First-principles data

* BiLuPt3Sn2Zr2 (Imm2, orthorhombic): r²SCAN net magnetization 0.00 μB per atom
* BaMgTe2 (Pnma, orthorhombic): r²SCAN ρ_calc 4.67 g/cc, formation energy with respect to competing phases 33 meV per atom, atomization energy per atom 3.63 eV per atom
* Na5In2Ga3O10 (C2/m): r²SCAN atomic volume 11.1 Å³/atom
* LuCdAsSe (Pnma), (011) surface: r2SCAN+rVV10 surface energy σ 0.70 J/m2
* AuCrTe4 (100) surface (P2_1/c, monoclinic), slab: large: RPBE DFT-RPBE adsorption energy E_ads of H 0.33 eV, CO adsorption energy (RPBE) -0.70 eV, H adsorption energy minus CO adsorption energy (RPBE) 1.03 eV
* AlSi5Ta3 (201) surface (C2, monoclinic): PBEsol surface energy σ 2.30 J/m2
* Al7CoNb4 (P-3m1, trigonal): r²SCAN E_form -0.47 eV per atom
* C2O7S (C2, monoclinic): r2SCAN+rVV10 E_form -1.25 eV per atom
* NaCrTiO4 (Pnma): r²SCAN maximum local magnetic moment 2.36 μB, saturation magnetization 0.00 T, energetic preference for ferromagnetism over the lowest-lying alternative ordering -8.2 meV per magnetic atom
* BeCa2N2 (Ibam, orthorhombic): HSE06 computed band-gap energy 2.77 eV
* AgBrCsKSe (Cmc2_1, orthorhombic): r²SCAN electronic part of the relative permittivity at the r²SCAN level 4.48
* CdMg2S5Zn2 (Pm, monoclinic): HSE06 computed band-gap energy 3.17 eV